[DFT (r2SCAN)] LaYAuGa in #216: mean Bader basin volume (La) = 22.8 Å³, mean Bader basin volume (Y) = 17.4 Å³, mean Bader basin volume (Au) = 31.7 Å³, mean Bader basin volume (Ga) = 29.4 Å³
[DFT (r2SCAN)] CaCuAu3 in #107: mean Bader basin volume (Ca) = 14.0 Å³, mean Bader basin volume (Cu) = 14.8 Å³, mean Bader basin volume (Au) = 23.6 Å³
[r2SCAN+rVV10] KNaZnTe2 in #15: mean Bader basin volume (K) = 25.3 Å³, mean Bader basin volume (Na) = 10.5 Å³, mean Bader basin volume (Zn) = 17.7 Å³, mean Bader basin volume (Te) = 56.6 Å³
[r2SCAN+rVV10] C13H18N8 in #2: mean Bader basin volume (C) = 8.2 Å³, mean Bader basin volume (H) = 6.1 Å³, mean Bader basin volume (N) = 14.3 Å³
[DFT (r2SCAN)] La2RhP in Amm2: mean Bader basin volume (La) = 22.5 Å³, mean Bader basin volume (Rh) = 26.5 Å³, mean Bader basin volume (P) = 26.6 Å³
[DFT (r2SCAN)] CaMgGa4 in #187: mean Bader basin volume (Ca) = 13.6 Å³, mean Bader basin volume (Mg) = 6.9 Å³, mean Bader basin volume (Ga) = 24.2 Å³
[DFT (r2SCAN)] CaPt2Sb2 in P21/m: mean Bader basin volume (Ca) = 14.8 Å³, mean Bader basin volume (Pt) = 25.8 Å³, mean Bader basin volume (Sb) = 23.6 Å³
[DFT (r2SCAN)] Ag2Zn4Ga in #12: mean Bader basin volume (Ag) = 19.1 Å³, mean Bader basin volume (Zn) = 14.8 Å³, mean Bader basin volume (Ga) = 15.0 Å³
[r2SCAN+rVV10] Ba6PI3Br2 in C2/m: mean Bader basin volume (Ba) = 31.1 Å³, mean Bader basin volume (P) = 43.6 Å³, mean Bader basin volume (I) = 51.0 Å³, mean Bader basin volume (Br) = 38.6 Å³
[DFT (r2SCAN)] MnAu7In2Sb2 in #139: mean Bader basin volume (Mn) = 11.2 Å³, mean Bader basin volume (Au) = 22.3 Å³, mean Bader basin volume (In) = 24.5 Å³, mean Bader basin volume (Sb) = 25.5 Å³
[DFT (r2SCAN)] Tb3ReO7 in #38: mean Bader basin volume (Tb) = 13.8 Å³, mean Bader basin volume (Re) = 10.3 Å³, mean Bader basin volume (O) = 13.1 Å³
[DFT (r2SCAN)] La3Bi5O12 in I-43m: mean Bader basin volume (La) = 18.5 Å³, mean Bader basin volume (Bi) = 25.6 Å³, mean Bader basin volume (O) = 15.2 Å³
[DFT (r2SCAN)] Ca2Pt2Al in #15: mean Bader basin volume (Ca) = 14.0 Å³, mean Bader basin volume (Pt) = 32.6 Å³, mean Bader basin volume (Al) = 13.3 Å³
[r2SCAN+rVV10] KI4 in P1: mean Bader basin volume (K) = 22.2 Å³, mean Bader basin volume (I) = 49.7 Å³
[DFT (r2SCAN)] Sc3Zn4Al2 in #12: mean Bader basin volume (Sc) = 12.1 Å³, mean Bader basin volume (Zn) = 21.9 Å³, mean Bader basin volume (Al) = 17.0 Å³
[DFT (r2SCAN)] ScNi2 in Fd-3m: mean Bader basin volume (Sc) = 10.7 Å³, mean Bader basin volume (Ni) = 14.7 Å³